Calculated properties

Formula	Space group	System	Theory	Result
NbSiC$_{2}$	P3m1	+2% (0001) biaxial strain	DFT-PBE	energy relative to the unstrained cell 10.76 meV/atom; mean in-plane stress, positive in tension 7.324 GPa
α-cristobalite SiO$_{2}$	-	-2% strain applied along the [110] axis	non-SCC DFTB (tight binding)	energy relative to the unstrained cell 1.026 meV/atom; uniaxial stress, positive in tension -1.207 GPa
PdNiGe$_{2}$	Pmn2$_{1}$	+1% strain applied along the [001] axis	MACE-MPA-0 (machine-learned potential)	energy relative to the unstrained cell 0.373 meV/atom; uniaxial stress, positive in tension 0.795 GPa
cubic LaAlO3	Pm-3m	+2% uniaxial strain along [110], other dimensions held	DFT-PBE	energy relative to the unstrained cell 4.951 meV/atom; uniaxial stress, positive in tension 7.030 GPa